DFT results

With HSE06 hybrid DFT, we obtain for F6Na4O2 (#2) a calculated VBM–CBM gap of 1.43 eV.
With r2SCAN meta-GGA, we obtain for GeLa6Sn (#123) a bulk modulus of elasticity of 45.7 GPa.
Calculations on PuRu2 (Fd-3m) with r2SCAN meta-GGA yield an interband ε_2 at 0.5 eV of 93, an interband ε_2 at 0.75 eV of 77, an interband ε_2 at 1 eV of 60, an interband ε_2 at 1.25 eV of 54, an interband ε_2 at 1.5 eV of 52 and an interband ε_2 at 2 eV of 34.
With r2SCAN meta-GGA, we obtain for Pd2S4U (#88) a modulus of the U atomic spin moment with SO coupling of 1.81 Bohr magnetons and a net μ_spin (SOC) of 1.87 μB per formula unit.
With r2SCAN meta-GGA, we obtain for AuC3V4 (#194) a 400–700 nm absorption cross section per volume of a sphere in water in the small-particle limit of 15 μm²/μm³ and a 700–1350 nm absorption cross section per volume of a sphere in water in the small-particle limit of 2.7 μm²/μm³.
With r2SCAN meta-GGA, we obtain for FeSb4 (#20) a mean net atomic charge of Fe from Bader analysis of -0.01 e and a mean net atomic charge of Sb from Bader analysis of 0.00 e.
Calculations on BiF8Tl5 (#166) with r²SCAN shifted to the HSE06 gap with spin–orbit coupling yield a threshold energy for direct absorption of 1 per micrometer of 4.02 eV, a calculated absorption threshold measured from the band-gap energy of 0.03 eV, a threshold energy for direct absorption of 10 per micrometer of 4.55 eV, an α at 589 nm (direct transitions only) of 0.00 per μm and a limiting efficiency of a 0.5-micrometre-thick solar cell based on the direct absorption spectrum of 0.0 %.
With r2SCAN meta-GGA, we obtain for Al2CrRu3 (#65) a total magnetic moment per atom of 0.18 μ_B/atom.
Calculations on BCaO4Sc (#62) with r²SCAN with spin–orbit coupling yield a valence-band spin splitting Δ_v of 0.00 meV, a linear spin-splitting coefficient for holes of 0.00 eV Å, an energy separation of the spin-split conduction bands of 0.00 meV and a conduction-band spin-splitting coefficient α of 0.00 eV Å.
Calculations on AgH4MoNSe4 (#1) with r²SCAN+rVV10 yield an energy above the convex hull of 43 meV atom⁻¹, an energy of cohesion of 3.45 eV atom⁻¹ and a mass per unit volume of 4.52 g/cm³.
With r2SCAN meta-GGA, we obtain for Rh6Sc5Sn (#65) a V_zz at the Sn nucleus of 1.29 ×10²¹ V/m² and a tin electric field gradient (EFG) asymmetry parameter of 0.65.
Calculations on AgGa12La4 (#229) with r2SCAN meta-GGA yield a NN Ag–Ga separation of 2.80 angstrom, a nearest-neighbour spacing d(Ga–Ga) of 2.80 angstrom and a NN La–Ga separation of 3.17 angstrom.